Calculated properties

1. AlCu (space group R-3m, No. 166), (0001) plane strained biaxially by -3%: MACE-MPA-0 (machine-learned potential) elastic strain energy 16.68 meV atom⁻¹, mean in-plane stress (negative in compression) -7.030 GPa
2. chalcopyrite AgGaS<sub>2</sub> (space group I-42d, No. 122), (001) plane strained biaxially by +2%: PET-OMAD-S (machine-learned potential) elastic strain energy 3.191 meV atom⁻¹, mean in-plane stress (negative in compression) 1.087 GPa
3. GaSe, sheet, +2% biaxial strain in its plane: LDA elastic strain energy 7.199 meV atom⁻¹, mean in-plane stress (σ<sub>xx</sub> + σ<sub>yy</sub>)/2 (negative in compression) 1.849 N/m
4. Co<sub>3</sub>Cu<sub>3</sub>Sn<sub>2</sub> (space group Pmm2, No. 25), [100] axis strained uniaxially by +2.4%: SevenNet-0 (machine-learned potential) elastic strain energy 2.095 meV atom⁻¹, uniaxial normal stress (compression negative) 1.996 GPa
5. α-Si3N4 (space group P31c), -0.75% biaxial strain in the (0001) plane: GFN1-xTB (tight binding) elastic strain energy 1.423 meV atom⁻¹, mean in-plane stress (negative in compression) -2.628 GPa
6. K<sub>2</sub>TaNbO<sub>6</sub> (space group Fm-3m, No. 225), (001) plane strained biaxially by -1.6%: PBE elastic strain energy 10.00 meV atom⁻¹, mean in-plane stress (negative in compression) -7.788 GPa
7. LiMnF<sub>3</sub> (space group R-3, No. 148), (11-20) plane strained biaxially by -0.5%: PET-OMat-S (machine-learned potential) elastic strain energy 0.167 meV atom⁻¹, mean in-plane stress (negative in compression) -0.429 GPa
8. W<sub>2</sub>ReO<sub>9</sub> (space group Cmmm, No. 65), [100] axis strained uniaxially by +0.75%: PET-OMAD-S (machine-learned potential) elastic strain energy 0.521 meV atom⁻¹, uniaxial normal stress (compression negative) 1.652 GPa
9. Al3AsSb2 (space group Imm2), -2% biaxial strain in the (001) plane: PET-MAD-S 1.6 (machine-learned potential) elastic strain energy 5.889 meV atom⁻¹, mean in-plane stress (negative in compression) -1.770 GPa
10. Mo<sub>2</sub>SSe<sub>2</sub>Te (space group P3m1, No. 156), [0001] axis strained uniaxially by -2.25%: MACE-MPA-0+D3(BJ) (machine-learned potential) elastic strain energy 1.901 meV atom⁻¹, uniaxial normal stress (compression negative) -1.394 GPa
11. SmS (space group Fm-3m, No. 225), [110] axis strained uniaxially by +2%: PET-OMat-S (machine-learned potential) elastic strain energy 0.789 meV atom⁻¹, uniaxial normal stress (compression negative) 0.700 GPa
12. Mg<sub>3</sub>Ru<sub>2</sub> (space group P4<sub>1</sub>32, No. 213), (001) plane strained biaxially by +0.5%: PET-OMAD-S (machine-learned potential) elastic strain energy 0.356 meV atom⁻¹, mean in-plane stress (negative in compression) 0.753 GPa